Computed values

compound	symmetry	system	method	remark	result
zinc-blende GeSi	F-43m	Ba on Si's site	r²SCAN with HSE06 band edges	not converged with the cell's size	charge-state transition level (0/−) referenced to the VBM 0.75 eV; charge-state transition level (0/−) under the CBM 0.34 eV
rock salt ZnO with uncompensated vacancies on 4.17% of the O sites	-	stress-free, Zn48O46 cell	r²SCAN+rVV10	-	effective coordination number of zinc 5.7; average bond distance of Zn to its bonded neighbors 2.127 Å; effective coordination number of oxygen 6.0; average bond distance of O to its bonded neighbors 2.126 Å
Ir	Fm-3m	jump of one solute Si atom into a neighboring Ir vacancy, 2.72 Å jump with fractional vector 0, 0.5, 0.5	r²SCAN	not checked against measurements	activation barrier for the jump 0.18 eV
amorphous In-Ga-Zn-O (In:Ga:Zn = 4:1:1)	-	O atom (of a hydroxyl; neighbours In at 2.12 Å (which has 6 O), In at 2.20 Å (6 O), In at 2.38 Å (6 O); H at 0.984 Å; 0.98 Å from the defect) at interstitial H (charge +1; as a hydroxyl; nearest metals In at 2.7 Å, In at 2.7 Å, In at 2.8 Å, In at 3.0 Å and In at 3.1 Å), 1 eV broadening, energy scale calibrated to ZnO's measured peak	r²SCAN with half a core hole	such values missed their lab check; a learned potential made the glass; the structure isn't a minimum in HSE06; includes a lasting rearrangement of the glass	oxygen K-edge photoabsorption onset (defined by σ reaching 0.25 Mb) 533.17 eV; absorption-weighted mean photon energy ⟨E⟩ at the O K edge from 528 to 548 eV 540.08 eV; energy position of peak 1 of 3 in the O K-edge X-ray absorption near-edge structure 534.9 eV; photon energy of O K-edge absorption peak 2 of 3 539.3 eV; O K-edge XAS peak energy E_peak (3rd of 3) 544.9 eV